formula	symmetry	case	method	remark	result
amorphous WO3, OH coverage 4.1 nm⁻² (native WOx model)	-	reaction Hf(NEtMe)4 → Hf(NEtMe)3* + NEtMe* (Hf(NEtMe)4 = tetrakis(ethylmethylamido)hafnium), 1.46 nm² cell	optB88-vdW//r2SCAN+rVV10	r2SCAN+rVV10 missed its lab check on barriers; from a constrained structure, not a true saddle; one patch of a glass that a learned potential made	activation barrier from the adsorbed state 0.28 eV; E_TS relative to the separated reactants -1.77 eV
H-free amorphous silicon oxycarbide with 9 at.% C (Si42C10O64 model)	-	one NH3 molecule, at one cell's bottleneck, in a ring of 9 Si, 2 C and 7 O atoms, centred 1.71 Å from the nearest atom of the undisturbed glass, closest contact N to Si 1.90 Å	r2SCAN+rVV10	not checked against measurements; the glass is a bond-switching model; for the intact gas, which may also react with the glass	energy barrier for permeation from the gas phase to the highest saddle point on the most favourable path through the glass 0.38 eV; percolation barrier for diffusion through the glass, measured from the deepest site 1.72 eV; zero-point energy correction to the permeation barrier 0.18 eV
non-crystalline In–Ga–Zn oxide with [In]:[Ga]:[Zn] = 2:3:1	-	In atom (bonded to 5 O; to 6 O without the defect; 2.26 Å from the defect) at an O vacancy (charge 0; the missing O was bonded to 1 In and 2 Ga; nearest metals Ga at 1.5 Å, Ga at 1.5 Å, In at 2.3 Å, Ga at 2.7 Å and Ga at 3.5 Å)	LAK on r2SCAN geometries	such values missed their lab check, which had only other elements; a learned potential made the glass	¹¹⁵In quadrupolar coupling constant C_Q 353 MHz
non-crystalline HfO2 with 6.7 surface OH groups per square nanometer	-	reaction O-H* + HfCp(NMe2)3 → O-Hf(C5H5)(NMe2)2* + HNMe2 (HfCp(NMe2)3 = (cyclopentadienyl)tris(dimethylamido)hafnium) at a full inhibitor layer of acetic acid (bound by AcOH + OH* → C2H3O2* + H2O; 6.7 per nm²), less one molecule per cell,, 1.19 nm² cell	HSE06-D3(BJ)//r2SCAN+rVV10	not checked against measurements; a surface atom is drawn up, over an unknown barrier; one patch of a glass that a learned potential made; other bonds change too; the separated products may be too high	overall reaction energy, separated reactants to separated products -0.33 eV
SiO2 (amorphous, dried, strained exposed Si, 1.4 free OH/nm²)	-	reaction Mo(CO)6 → MoC6O6* (in which the surface's Si-O bond parts), 1.45 nm² cell	ωB97M-V//r2SCAN+rVV10	r2SCAN+rVV10 missed its lab check on barriers; one patch of a glass that a learned potential made; the slab has a lower form	activation barrier from the adsorbed state 1.60 eV; E_TS relative to the separated reactants 0.90 eV
non-crystalline In–Ga–Zn oxide with [In]:[Ga]:[Zn] = 2:1:1	-	O atom (bonded to 4 In; 3.42 Å from the defect) at an O vacancy (charge 0; the missing O was bonded to 3 In and 1 Ga; nearest metals In at 1.8 Å, Ga at 1.9 Å, In at 2.6 Å, In at 3.4 Å and In at 3.6 Å)	LAK on r2SCAN geometries	such values missed their lab check; a learned potential made the glass	C_Q (e²qQ/h) of ¹⁷O 3.21 MHz
clean (001)-oriented C54 TiSi2 surface	-	surface Si atom (bonded to 3 Si and 4 Ti, and to C of the adsorbate; 0.1 Å above the adsorbate-free surface's top heavy atom; one of 2 alike) beside intact adsorbed thiophene, coverage 0.64 per nm²	r2SCAN+rVV10	the thin slab distorts; the surface is metastable, as it has a lower form	shortest Si–Si bond length 2.53 Å; d_max(Si–Si) 2.57 Å; shortest Si–Ti bond length 2.59 Å; longest Si–Ti bond 3.00 Å; surface–adsorbate Si–C bond length 1.95 Å
single Mo adatom on one layer of pseudomorphic Re on Ru(0001)	-	-	RPBE	not checked against measurements; the added element's arrangement is assumed	hopping diffusion barrier E_hop along the lowest-barrier direction 0.466 eV
bare TiN (100) substrate	-	surface Ti atom (bonded to 5 N, and to Ru of the adsorbate; 0.1 Å above the adsorbate-free surface's top heavy atom) beside the adsorbed product of the step Ru(dmbd)(CO)3 → Ru(dmbd)(CO)2* + CO* (dmbd = 2,3-dimethylbutadiene), coverage 0.86 per nm²	PBEsol ΔSCF on r2SCAN+rVV10 geometries	its lab check passed, but had no case like this; the product may have lower forms	XPS chemical shift of Ti 2p3/2 from the substrate component 0.31 eV
Sc3P	Pnma	r2SCAN structure, axes c < a < b	LAK	-	ballistic-limit conductance per cross-sectional area, current crossing the (111) plane 0.113 ×10¹⁵ S/m²
the gas-phase dissociative electron attachment e⁻ + NbO(NH2) → NbO⁻ + NH2	-	-	B2GP-PLYP-D3(BJ)//ωB97X-D3(BJ)	not checked against measurements; spin-contaminated	thermochemical threshold E_th(0 K) 2.62 eV
wurtzite AlN co-doped with Mg (8.33% of cation sites) and Ti (8.33% of cation sites)	-	(0001) film at -1% biaxial strain, one quasi-random Al40Mg4Ti4N48 cell	HSE06 on r2SCAN+rVV10 geometries	this method missed its lab check	calculated E_gap (counting any defect levels) 3.25 eV
V_O–2F complex near the interface of a-HfO2 on a-InGa3Zn2O8	-	0.7 Å into the amorphous InGa3Zn2O8 from interface 1	DFT (r2SCAN)	one site in one model; not checked against measurements	binding energy of 2 F relative to free atoms (positive = bound), in charge state 0 before and after 9.47 eV
the reaction Ti(CH3CH(CH2)CH3)I3* → Ti(CH3C(CH2)CH3)I3* + H* on Al-terminated Al3Ti(110)	-	-	r2SCAN+rVV10//rev-vdW-DF2	the same calculation in rev-vdW-DF2 missed its lab check; may include the slab's own magnetism; further bonds break past the saddle	forward activation barrier from the adsorbed reactant 1.21 eV
SiF2I/CoSi2(110) with mixed Co/Si termination	-	-	rev-vdW-DF2	this method missed its lab check; some starts fell apart, so it may be short-lived	formation energy (gas-phase reference states: HF, SiH4, HI, H2) -4.61 eV
non-crystalline In–Ga–Zn oxide with [In]:[Ga]:[Zn] = 2:1:2	-	O atom (bonded to 3 In; 3.11 Å from the defect) at an O vacancy (charge 0; the missing O was bonded to 3 In and 1 Ga; nearest metals Ga at 1.6 Å, In at 1.9 Å, In at 2.4 Å, In at 2.4 Å and Ga at 3.5 Å)	DFT (r2SCAN)	not checked against measurements; a learned potential made the glass; with the core hole its sign may differ	O 1s XPS binding energy shift (initial-state approximation) referenced to the mean of all O sites in the defect-free film -0.33 eV; change in the atom's initial-state O 1s binding energy on introducing the defect -0.18 eV